First-principles data

* Co at the Σ9 (221)[1-10] symmetric tilt grain boundary in fcc Ir, 1.13 solute atoms per nm²: GGA-PBEsol (remark: the same calculation in r2SCAN missed its lab check) segregation energy at the most favorable segregation site, referenced to the lowest-energy bulk Ir site (negative means segregation is favorable) -0.04 eV